DFT-r2SCAN predicts that Al5ZnHf2 (space group #55) has a magnetic moment per atom of 0.00 μB per atom.
r²SCANh gives silver tetrathioarsenate (space group #31) a magnetic moment per atom of 0.00 μB per atom.
DFT-r2SCAN gives Ga5CoSc (space group #123) a magnetic moment per atom of 0.00 μB per atom.
r²SCAN+rVV10 gives Sb2N5F11 (space group C2/c) a magnetic moment per atom of 0.00 μB per atom.
DFT-r2SCAN gives In3Ca5 (space group #140) (remark: the magnetic order is undecided) a magnetic moment per atom of 0.01 μB per atom.
DFT-r2SCAN predicts that Ni5YB2 (space group #71) has a magnetic moment per atom of 0.00 μB per atom.
DFT-r2SCAN predicts that HfSb2 (space group C2/m) has a magnetic moment per atom of 0.00 μB per atom.
DFT-r2SCAN predicts that CZSiS (space group #7) has a magnetic moment per atom of 0.00 μB per atom.
r²SCAN+rVV10 gives TlY2Te (space group #63) a magnetic moment per atom of 0.00 μB per atom.
DFT-r2SCAN predicts that CoFe5Ge6 (space group #10) has a magnetic moment per atom of 0.00 μB per atom.
r²SCAN+rVV10 predicts that ZnAg2SiTe4 (space group #121) has a magnetic moment per atom of 0.00 μB per atom.
r²SCAN+U+rVV10 predicts that NiMgLa2O6 (space group #148) has a magnetic moment per atom of 0.00 μB per atom.
r²SCAN+rVV10 predicts that RbCeCuTe4 (space group P4/nmm) has a magnetic moment per atom of 0.14 μB per atom.
DFT-r2SCAN predicts that WLa4Si5O18 (space group #6) has a magnetic moment per atom of 0.07 μB per atom.
DFT-HSE06 gives CuAu-ordered InGaP2 (space group P-4m2) a magnetic moment per atom of 0.00 μB per atom.
DFT-r2SCAN gives ZrSn2 (space group Fddd) a magnetic moment per atom of 0.00 μB per atom.
DFT-r2SCAN predicts that Ga3PtY (space group #107) has a magnetic moment per atom of 0.00 μB per atom.
HSE06+D3 predicts that Cu2CdGeTe2Se2 (space group C2) has a magnetic moment per atom of 0.00 μB per atom.
optB86b-vdW predicts that alpha-gallium germanium telluride has a magnetic moment per atom of 0.00 μB per atom.
DFT-r2SCAN gives rutile SnO2 (space group P42/mnm) a magnetic moment per atom of 0.00 μB per atom.
DFT-HSE06 gives NdSiS3 (space group #14) (remark: 4f moments left out) a magnetic moment per atom of 0.00 μB per atom.
DFT-r2SCAN predicts that In3ScS6 (space group #146) has a magnetic moment per atom of 0.00 μB per atom.
DFT-r2SCAN predicts that AgLaSb2 (space group #129) has a magnetic moment per atom of 0.00 μB per atom.
DFT-r2SCAN gives Ga2Rh5As (space group #55) a magnetic moment per atom of 0.00 μB per atom.
DFT-r2SCAN predicts that Ga2CuGd (space group #63) has a magnetic moment per atom of 1.83 μB per atom.
DFT-r2SCAN predicts that kappa-Mo4Zr9B has a magnetic moment per atom of 0.00 μB per atom.
DFT-r2SCAN gives NiEuN (space group #62) a magnetic moment per atom of 2.00 μB per atom.
DFT (LDA) gives Sc4HfN4 (space group R-3m) a magnetic moment per atom of 0.00 μB per atom.
DFT-r2SCAN predicts that fergusonite lutetium orthoniobate has a magnetic moment per atom of 0.00 μB per atom.
DFT-r2SCAN gives AlTi63 (space group #42) a magnetic moment per atom of 0.00 μB per atom.
r²SCAN+rVV10 gives SnZrF6 (space group #13) a magnetic moment per atom of 0.00 μB per atom.
DFT-HSE06 predicts that Ba7CaGe8O24 (space group P1) has a magnetic moment per atom of 0.00 μB per atom.